First-principles data

La on Hf's site next to N on O's site in HfZrO4 (space group Pc) (polar orthorhombic phase, Hf and Zr in alternate (001) planes, charge +1, spin 1/2, on the O site with 2 Hf and 2 Zr at a mean 2.19 Å, about C1 symmetry, nucleus: O with 2 Zr at 2.15 to 2.36 Å and 2 Hf at 2.18 to 2.33 Å, 2.57 Å from the atom with the most spin) was studied in hybrid DFT (HSE06) (remark: this charge is never the stable one), where its principal component of A(¹⁷O) with the smallest absolute value equals -6.37 MHz, its oxygen-17 hyperfine interaction tensor eigenvalue with the middle absolute value equals -6.44 MHz, its largest-magnitude principal value of the ¹⁷O hyperfine tensor equals -25.7 MHz and its core-polarisation term of the isotropic ¹⁷O HFCC equals 5.11 MHz. Within DFT (r2SCAN), a Ga atom (bonded to 4 O; 3.00 Å from the defect) at interstitial H (charge -1; as a hydroxyl; nearest metals Ga at 2.6 Å, Ga at 2.6 Å, Ga at 2.7 Å, Ga at 2.8 Å and Ga at 3.0 Å) in a-InGaO (In:Ga = 1:5) (remark: not checked against measurements; a learned potential made the glass; metals trap two of the electrons, and in HSE06 such forms are almost never as stable as charge +1; includes a lasting rearrangement of the glass; without the cell's charged background, about 0.2 eV higher per unit of positive charge; with the core hole its sign may differ) is found to have an initial-state Ga 1s core-level shift (CLS) from the mean Ga binding energy in the defect-free film of 0.15 eV and a change in the atom's initial-state Ga 1s binding energy on introducing the defect of -0.15 eV. Within DFT (r2SCAN), an ordered alloy with Y on 1 of 8 In sites in InP (space group F-43m) (neutral In7YP8 cell of symmetry F-43m, in tension along [111], other stresses relaxed) is found to have a true tensile stress at 15% strain of 10.7 GPa, a true tensile stress at 15.8% strain of 10.7 GPa, a true tensile stress at 16.2% strain of 10.7 GPa, a true tensile stress at 16.9% strain of 10.5 GPa and a true tensile stress at 17.5% strain of 10.2 GPa. The ligand transfer F* + Hhfac → hfac* + HF, which hands hfac to a top Ga atom (originally bonded to 3 N and 3 F) on F-covered GaN(0001) having three F atoms for each four uppermost Ga (1.40 nm² supercell) was studied in r2SCAN+rVV10 (remark: the polar slab has an unscreened field), where its r(O-Ga) at the TS, bond formed equals 1.99 Å, its r(H-F) at the TS, bond formed equals 0.98 Å, its interatomic H-O distance in the activated complex (bond cleaved by the reaction) equals 1.71 Å and its lower bound on the magnitude of the transition-state imaginary frequency equals 322 cm⁻¹. Within r2SCAN+rVV10 on rescaled r2SCAN geometries, C bound to the Ta vacancy in tantalum diboride (TaB2) (space group P6/mmm, No. 191) (remark: not checked against measurements; the real crystal is probably full of vacancies, unlike this ideal one) is found to have a log10 of the vacancy concentration per host atom required to trap 50% of the C at 100 °C of -15.4, a log10 of the vacancy concentration per host atom required to trap 50% of the C at 400 °C of -9.1 and a log10 of the vacancy concentration per host atom required to trap 50% of the C at 800 °C of -6.1. A Si atom (bonded to 3 Si at 2.30 to 2.34 Å and 1 Ge at 2.37 Å; 4.1 Å from the defect's centre; 6.0 Å into the Si0.75Ge0.25 from the Si0.75Ge0.25/SiO2 interface at the channel's upper face) at C on Si's site with added H (charge -1; 3.0 Å into the Si0.75Ge0.25 from the Si0.75Ge0.25/SiO2 interface at the channel's upper face) in a stack of HfO2/SiO2 on Si0.75Ge0.25(001) pseudomorphically strained to Si was studied in HSE06 ΔSCF (remark: atoms' shifts narrowly missed their lab check; one small model of the interface; the alloy is an ordered stand-in; the frozen core made Si's shifts 12% too large in test molecules), where its ΔBE(Si 2p) vs. the interior average of defect-free Si0.75Ge0.25 equals -0.62 eV. the elementary step Co(CO)4* → Co(CO)3* + CO* on the Co/Si termination of CoSi(100) in the presence of 13.7 preadsorbed Si atoms/nm² (supercell area of 1.17 nm²) was studied in harmonic transition-state theory on r2SCAN+rVV10//rev-vdW-DF2 (remark: the same calculation in rev-vdW-DF2 missed its lab check on clean surfaces' barriers; the saddle has no imaginary mode on a rigid slab; the surface itself rearranges; the slab's lower magnetic state isn't used; may be too fast, as any rise to the separated fragments isn't counted), where its log10 of the fraction of gas-phase collisions with the surface that lead to reaction at 300 °C equals 0.0. Within r2SCAN on HSE06 geometries, the (P_C + Cl_C) complex in 4H-carborundum (space group P63mc, No. 186) (4H polytype, charge -1, spin 1/2, on the hexagonal site of C and the quasi-cubic site of C, about C1 symmetry, nucleus: Si with 3 C at 1.83 to 1.84 Å and 1 Cl at 2.38 Å, with the most spin) (remark: probably depends on the cell's size) is found to have a spin density integrated over the atom's Voronoi cell of 0.270 electrons. The Mn_Ta defect in tantalum(III) nitride (TaN) (space group P-62m, No. 189) (most stable of the symmetry-inequivalent sites) was studied in DFT (r2SCAN), where its q_Bader(Mn) equals 0.96 e, its magnetic moment on the Mn atom equals 3.61 μB, its relaxation volume ΔV_rel equals -1.7 Å3 and its shortest Mn-N interatomic distance equals 2.04 Å. Within PBEsol on rescaled r2SCAN geometries, a single O atom inserted into amorphous Ta39Al14N47 (single supercell, highest saddle of the minimax percolating path, d(Al) = 1.90, 1.94 Å, d(Ta) = 1.99 Å, ZPE-uncorrected) (remark: not checked against measurements; an unconverged hop may be higher; for H in metallic glasses such barriers are mostly above the measured ones; a learned potential made the glass) is found to have a permeation activation energy EP per atom relative to O2 gas in its triplet state of -2.21 eV. Within DFT (PBEsol), Co substituting for Al at the coincidence interface of RuAl(110) with N-terminated TiN(111) (solute coverage 1 atom per 1.64 nm², 13:21 coincidence cell, 11.3° rotation, TiN strained 1.7% and -1.2%) (remark: not checked against measurements; an idealized interface, with no sites tried inside the TiN) is found to have a min E_seg vs. substitutional solute in bulk RuAl (E_seg < 0: segregation favored) of -0.17 eV. the O vacancy diffusing along the (-101) twin boundary of m-HfO2 (charge 0) was studied in DD-PBE0 (remark: the same calculation in r2SCAN missed its lab check; not relaxed in its magnetic state), where its migration barrier along [010] equals 2.23 eV, its lowest-direction migration energy relative to bulk equals -0.11 eV and its migration barrier in the easiest direction minus the bulk's, plus the segregation energy equals -0.27 eV. m-Hf0.5Zr0.5O2 (space group P21/c) with uncompensated oxygen vacancies at 1.56% of oxygen sites (film constrained in plane to the (001) net of the polar phase, biaxially strained by +2%, own lowest-energy orientation, alloy modeled by one Hf16Zr16O63 SQS) was studied in HSE06 on r2SCAN+rVV10 geometries (remark: not checked against measurements), where its calculated band-gap energy (counting any defect levels) equals 2.42 eV. Within DFT (LDA), the polar Pca2₁ phase of ZrO2 with 6.25 cat.% Ge and 6.25 cat.% Sn (0 GPa, one Zr28Ge2Sn2O64 quasirandom supercell, lowest of the unconstrained ferroelectric switching paths found, 32 formula units) (remark: not checked against measurements; the path passes a structure below both polar states) is found to have a ferroelectric switching barrier of 4.5 meV per formula unit. Within r2SCAN+rVV10, SiH2(NEt2)2 adsorbed on bare Cu2O(111) (molecular adsorption, coverage 0.81 nm⁻²) (remark: at best metastable, as a reacted form is lower in r2SCAN+rVV10) is found to have a largest change in C-N bond length on adsorption of 0.039 Å. Within rev-vdW-DF2//r2SCAN+rVV10, the etch step (*N)SiF3 + ClF3(g) → *N(ClF2) + SiF4(g) (ClF3 breaking the last Si-N back bond; once the site has reacted with 2 HF) on amorphous Si3N4 with 4.3 F and 4.3 NH per nm² (at the Si that starts bonded to F at 1.57, F at 1.58, F at 1.58 and N at 1.67 Å, whose 1.67 Å bond breaks, 1.16 nm² cell) (remark: not checked against measurements; one patch of a glass that a learned potential made; one site of one small amorphous model; the surface is metastable, as it has a lower form) is found to have a ΔE_ads prior to reaction (< 0 when bound) of -0.63 eV. The (Cl_O + Cl_O) complex in α-aluminum(III) oxide (space group R-3c, No. 167) (charge +1, spin 1/2, about C1 symmetry, nucleus: Cl with 3 Al at 2.13 to 2.28 Å, part of the defect, 2.86 Å from the atom with the most spin) was studied in PBEsol on HSE06 geometries (remark: this charge is never the stable one), where its ³⁵Cl quadrupole coupling constant equals -17.2 MHz and its spin density integrated over the atom's Voronoi cell equals 0.001 electrons. dissociative electron ionisation of an isolated CoF(CO)3 molecule giving neutral Co(CO)3, F⁺ and 2 outgoing electrons was studied in CCSD(T)//ωB97X-D3(BJ) (remark: not checked against measurements; some of this molecule's thresholds have a large triples correction; a ground state's spin is unsure; spin-contaminated), where its thermochemical reaction threshold ΔE(0 K) equals 21.60 eV. the bond scission of adsorbed OCHCC(O)O that gives CHCC(O)O* and O* on iridium (100) was studied in optB88-vdW//rev-vdW-DF2 (remark: the same calculation in rev-vdW-DF2 missed its lab check; the barrier may be too low, as DFT didn't follow the whole path), where its activation energy (Ea) relative to the adsorbed reactant state equals 1.05 eV. a single Os atom adsorbed on Ru(0001) was studied in r2SCAN+rVV10 (remark: this method missed its lab check on metal adatoms), where its ΔE_ads from the free atom (negative = exothermic) equals -6.435 eV. An O atom (of a hydroxyl; neighbours Ga at 1.81 Å (which has 4 O), Zn at 1.98 Å (4 O); H at 0.966 Å; 0.97 Å from the defect) at interstitial H (charge +1; as a hydroxyl; nearest metals Ga at 2.4 Å, Zn at 2.6 Å, Ga at 3.2 Å, In at 3.2 Å and Ga at 3.4 Å) in InGaZnO4 in a low-density amorphous state at 4.75 g/cm³ (convolved with a 1 eV broadening function, energies calibrated on the observed peak of ZnO) was studied in r2SCAN with half a core hole (remark: such values missed their lab check; a learned potential made the glass; includes a lasting rearrangement of the glass), where its X-ray absorption onset E_onset at the O K edge (0.25 Mb criterion) equals 534.74 eV, its spectral centroid Ec of the oxygen K-edge absorption in the range 528 to 548 eV equals 540.38 eV, its photon energy of the 1st of 2 absorption maxima at the oxygen K edge equals 539.0 eV and its O K-edge NEXAFS peak energy (2nd peak out of 2) equals 547.1 eV. polar orthorhombic (Pca21) HfO2 with Er on 6.25% of the cation sites and compensating vacancies on 1.56% of the O sites ((111) film at -2% biaxial strain, one quasi-random Hf30Er2O63 cell, uniform polarization reversal through the tetragonal structure) was studied in DFT (PBEsol) (remark: the same calculation in r2SCAN+rVV10 missed its lab check; real films switch at far lower fields), where its intrinsic coercive field for forward switching, from the steepest slope of the energy path equals 11.9 MV/cm and its theoretical intrinsic coercivity from the steepest slope of the polarization-reversal path, backward equals 10.7 MV/cm. The reaction P-O + CH3OH → P-OCH3 + H-O of one molecule with one P-O bond in P-doped amorphous SiO2 (PSG) with eight Si atoms for every P atom (simulation cell Si32P4O74) (for cleavage of one typical 1.56 Å bond between the P under attack (bound to 4 O) and the departing O (bound to 1 P and 1 Si, bond angle 144°)) was studied in r2SCAN+rVV10 (remark: not checked against measurements; the glass is a bond-switching model), where its relative energy ΔE of the reactant complex (free gas + empty glass = 0) equals -0.69 eV. Within r2SCAN+rVV10//rev-vdW-DF2, NH2 on F/Mo(321) at an F precoverage of 10.8 atoms/nm² (supercell area of 1.11 nm²) (remark: the same calculation in rev-vdW-DF2 missed its lab check on clean surfaces) is found to have a formation energy w.r.t. NH3(g) + H2(g) of -0.83 eV and a ΔE_ads relative to the clean surface (positive = weaker adsorption) of 1.04 eV.